compound	space group	case	functional	time of maximum potential energy [fs]	PKA displacement at the potential energy maximum [Å]	minimum Si–Si distance reached in the cell [Å]
silicon (Si)	#227	Si primary knock-on atom (PKA), one simulation of a primary knock-on atom with 4 bonds to silicon, 0 K cell of 144 atoms, launched with 14.3 eV roughly 3° off [110] and 37° from head-on toward a bonded neighbor, launch line passing 0.2 Å from the silicon atom 3.8 Å ahead	r2SCAN molecular dynamics	90.3	3.63	1.81